First-principles data

| Formula | Symmetry | Method | Result |
|---|---|---|---|
| manganese nickel zinc carbide Mn2NiZnC | P4/mmm | PBEsol | orbital magnetic moment of the most magnetic element 0.057 μB; VRH Poisson's ratio 0.379; polycrystalline longitudinal elastic wave velocity vl 6.107 km s⁻¹; aggregate shear-wave velocity VS 2.695 km s⁻¹; Debye temperature from elastic constants 410.3 K |
| magnesium aluminum boride Mg3AlB8 | P6/mmm | PBEsol | V/N 9 Å³ per atom |